Calculations on an O atom (bonded to 1 In and 3 Zn; 2.53 Å from the defect) at interstitial H (charge -1; as H on metal; nearest metals Zn at 1.8 Å, In at 2.0 Å, In at 2.1 Å, Zn at 2.9 Å and Zn at 2.9 Å) in amorphous InZnO_x (In/Zn = 1/2) with r²SCAN (remark: not checked against measurements; a learned potential made the glass; usually not the lowest form at this charge; includes a lasting rearrangement of the glass; without the cell's charged background, about 0.2 eV higher per unit of positive charge; with the core hole its sign may differ) yield an initial-state ΔBE(O 1s) vs. the O mean in the defect-free film of -0.01 eV and an initial-state ΔBE(O 1s) vs. the same atom without the defect of 0.34 eV.

With r2SCAN+rVV10//rev-vdW-DF2, we obtain for the reaction Ta((CH3)3CN)(N(CH3)2)2(NH2)* → Ta((CH3)3CN)(N(CH3)2)2(NH)* + H* on N-terminated ε-TaN(10-11) (remark: the same calculation in rev-vdW-DF2 missed its lab check) a transition-state energy relative to the adsorbed reactant of 1.10 eV.

With r2SCAN molecular dynamics, we obtain for the recoil ejection of F from the surface of fluorinated rutile SnO2(110), with 4.7 terminal F and 4.7 bridging F per nm² (kick along the outward normal to the F atom, which has 1 F-Sn bond to the surface and is outermost, 1.29 nm² cell at 0 K) (remark: not checked against measurements) an estimated outward kinetic energy of the ejected F atom after a recoil of 4.687 eV of 0.16 eV and an estimated outward kinetic energy of the ejected F atom after a recoil of 6.407 eV of 1.93 eV.

Calculations on an O atom (bonded to 2 In, 1 Ga and 1 Zn; 2.89 Å from the defect) at an O vacancy holding one H (charge -1; as H on metal; the missing O was bonded to 3 In and 1 Zn; nearest metals In at 1.8 Å, In at 2.1 Å, Zn at 2.2 Å, In at 2.3 Å and Ga at 3.2 Å) in non-crystalline In–Ga–Zn oxide with [In]:[Ga]:[Zn] = 2:1:1 with LAK on r2SCAN geometries (remark: such values missed their lab check; a learned potential made the glass; it may ionize in a larger cell; metals trap two of the electrons, and in HSE06 such forms are almost never as stable as charge +1) yield a ¹⁷O quadrupolar coupling constant C_Q of 2.74 MHz.

Calculations on zirconium incorporated on the hafnium sublattice ($\mathrm{Zr_{Hf}}$) in polar orthorhombic HfO$_{2}$ [Pca2$_{1}$, #29] with HSE06 yield a Zr–O nearest-neighbour bond length for charge 0 of 2.02 Å, a distance of the Zr atom from the lattice site, charge 0 of 0.01 Å, a Zr–O nearest-neighbour bond length for charge -4 of 2.08 Å and a distance of the Zr atom from the lattice site, charge -4 of 0.47 Å.

With r2SCAN on HSE06 geometries, we obtain for Al on Hf's site next to La on Zr's site in HfZrO4 [Pc] (polar orthorhombic phase, Hf and Zr in alternate (001) planes, charge -1, spin 1/2, about C1 symmetry, nucleus: Zr with 7 O at 2.06 to 2.28 Å, 2.14 Å from the atom with the most spin) (remark: this charge is never the stable one; the isotropic part is numerically unsure by about 3 MHz; the isotropic part lacks core polarization; in a test radical the isotropic part was over 25% off the all-electron value) an isotropic hyperfine parameter a for zirconium-91 of 11.6 MHz.

With GGA-PBEsol, we obtain for the band of the bend of CH bonded to two C (the 9th highest in wavenumber of 9 such; one mode per cell) at the reacting site after the step O-H* + SiPh(OMe)3 → O-SiPh(OMe)2* + MeOH on hydroxylated α-Al2O3(0001), with 15.3 bridging OH per nm² (1.4 nm² cell) (remark: not checked against measurements; the product may have lower forms; rough, from few k-points) a per-cell infrared absorption intensity summed over x and y in the surface plane of 29 km/mol.

With r2SCAN+rVV10//rev-vdW-DF2, we obtain for c-[C(CH$_{2}$CH$_{3}$)CH$_{2}$CH$_{2}$CHCH] adsorbed on NiAl(100) with Al termination (remark: the same calculation in rev-vdW-DF2 missed its lab check) a formation energy referenced to gas-phase CH$_{4}$ and H$_{2}$ of 5.04 eV.

Calculations on scandium incorporated on the gallium sublattice ($\mathrm{Sc_{Ga}}$) in AlGa$_{7}$As$_{8}$ [F$\bar{4}$3m, #216] (an ordered alloy, on the 24g site with 4 As neighbours at a mean 2.46 Å, in the growth that favours it most, with chemical potentials relative to the elements of -3.19 eV for Sc and -0.9 eV for Ga) with r2SCAN with HSE06 band edges (remark: not checked against measurements) yield a formation energy in the 0 charge state with the Fermi level at the valence band maximum of 1.61 eV and a ΔH$_{f}$ (E$_{F}$ = E$_{VBM}$ + E$_{g}$/2) of 1.61 eV.

With ωB97M-V//ωB97X-D3(BJ), we obtain for the gas-phase dissociation SeMe(tBu)⁺ → SeMe⁺ + tBu (remark: not checked against measurements) an E$_{diss}$ at 0 K of 3.35 eV.

With HSE06, we obtain for a sulfur-vacancy complex ($\mathrm{S_{C}}$–$\mathrm{v_{C}}$) in diamond (C) (charge -1, spin 1/2, about D3d symmetry) an integrated spin density summed over all C sites of 0.84 electrons and an integrated spin density summed over all S sites of 0.17 electrons.

Calculations on chromium incorporated on the silicon sublattice ($\mathrm{Cr_{Si}}$) in IrSi [Pnma, #62] (rich limits set by the pure elements or spontaneous vacancies, ignoring other compounds) with PBEsol on r2SCAN geometries (remark: not checked against measurements) yield a dissolution energy of Cr from bulk Cr (Ir-rich) of 1.35 eV and a dissolution energy of Cr from bulk Cr (Si-rich) of 2.81 eV.

With r²SCAN, we obtain for In$_{2}$O$_{3}$ (Ia-3) doped with niobium to 4.8×10²⁰ cm⁻³ (1.56% of the indium sites) (periodic array of neutral dopants, site beside 6 O, at the undoped r2SCAN lattice, site symmetry 2) (remark: the same calculation in HSE06 missed its lab check) a relative change in optical effective mass due to spin-orbit coupling for the undoped host with rigid bands at the same electron density of 0.0 %.

With r²SCAN, we obtain for the hafnium–hafnium complex ($\mathrm{Hf_{La}}$–$\mathrm{Hf_{La}}$) in hexagonal La$_{2}$O$_{3}$ (charge +2, on the O site with 4 La at 2.37 to 2.45 Å) (remark: such values missed their lab check) a mean initial-state O 1s binding energy shift of 2 atoms at 1.4 Å from the defect centre, relative to the pristine crystal of 0.71 eV, a mean initial-state O 1s binding energy shift of 2 atoms at 2.5 Å from the defect centre, relative to the pristine crystal of 0.32 eV, a mean initial-state O 1s binding energy shift of 2 atoms at 2.8 Å from the defect centre, relative to the pristine crystal of 0.53 eV, a mean initial-state O 1s binding energy shift of 4 atoms at 3.4 Å from the defect centre, relative to the pristine crystal of 0.41 eV and a mean initial-state O 1s binding energy shift of 2 atoms at 5.2 Å from the defect centre, relative to the pristine crystal of -0.12 eV.

Calculations on an O atom (neighbours Ga at 1.85 Å (which has 4 O), Ga at 1.92 Å (4 O), Zn at 1.96 Å (4 O); 2.76 Å from the defect) at an O vacancy (charge 0; the missing O was bonded to 2 Ga and 1 Zn; nearest metals Zn at 1.5 Å, Ga at 1.9 Å, Ga at 2.4 Å, Zn at 3.2 Å and Zn at 3.4 Å) in amorphous Ga-Zn oxide (Ga:Zn = 1:2) (1 eV broadening, energy scale calibrated to ZnO's measured peak) with r2SCAN with half a core hole (remark: such values missed their lab check; a learned potential made the glass) yield a leading-edge position of the O K-edge XAS at σ$_{abs}$ = 0.25 Mb of 532.31 eV, an absorption-weighted mean photon energy ⟨E⟩ at the O K edge from 528 to 548 eV of 538.96 eV, an O K-edge XANES peak energy (peak 1 of 3) of 534.5 eV, a hν at the 2nd of 3 O K-edge absorption maxima of 538.5 eV and an O K-edge absorption peak energy (3rd of 3 peaks) of 541.8 eV.

Calculations on the reaction Si-O + H2S → Si-SH + H-O of one molecule with one Si-O bond in amorphous Si2N2O (at one 1.63 Å bond picked for a low transition state and for a low product, with the attacked Si bonded to 3 O and 1 N, and the leaving O to 2 Si at an angle of 120° to the bond, with the molecule beside it, before it reacts) with r2SCAN+rVV10 (remark: a learned potential made the glass) yield an internuclear distance r between the attacked silicon and the leaving oxygen of 1.67 Å, a Si–S distance (attacked atom to the molecule's S) of 2.53 Å, a distance between the S of the molecule and the transferred H of 1.34 Å and a d(O_leaving–H_transferred) of 2.45 Å.